Si2SnGe (space group P-4m2), 2 + 2 superlattice
functional: r2SCAN
polycrystalline shear modulus in the Voigt-Reuss-Hill approximation: 50.68 GPa
VRH Young's modulus: 123.3 GPa
Hill-averaged Poisson ratio: 0.217
Vickers hardness (empirical model): 7.652 GPa
isotropic aggregate V_P: 5.742 km/s
aggregate shear-wave velocity V_S: 3.452 km/s

Y2ScGaC (space group #123)
functional: PET-OMAD-S (machine-learned potential)
polycrystalline shear modulus in the Voigt-Reuss-Hill approximation: 72.54 GPa
VRH Young's modulus: 169.3 GPa
c11: 197.6 GPa
c12: 24.43 GPa
c13: 26.96 GPa
c33: 211.4 GPa